DFT-LDA run on Pt5Sn in P-62m finished: computed band gap = 0.00 eV
HSE run on TlInZnSiTe₄ in I222, orthorhombic finished: computed band gap = 0.58 eV
HLE17 run on ScTe in P6₃/mmc, hexagonal, under an applied pressure of 1.5 GPa finished: computed band gap = 0.00 eV
HISS run on Ti4ZnInO2 in P-6m2, -2.4% biaxial strain in the (10-10) plane finished: computed band gap = 0.00 eV
HSE run on Na2TaBiO6 in R3, at 8 GPa finished: computed band gap = 3.23 eV
HSE06+D3 run on Mg₂Al₂S₂Se₃ in P-3m1, trigonal finished: computed band gap = 2.44 eV
TASK run on In₆PAs₅ in P3m1, trigonal finished: computed band gap = 0.76 eV
HSE run on SrCaAg₂ in Amm2, orthorhombic finished: computed band gap = 0.00 eV
HSE run on orthorhombic BeSiN₂ in Pna2₁, orthorhombic finished: computed band gap = 6.51 eV
rev-vdW-DF2 run on Mg2ZnCdTe4 in Pm, +2.4% biaxial strain in the (001) plane finished: computed band gap = 1.16 eV
vdW-DF-cx run on Mg₄SeTe₃ in R3m, rhombohedral finished: computed band gap = 2.07 eV
HSE06+D3 run on AuPS₂ in Pm, monoclinic finished: computed band gap = 1.54 eV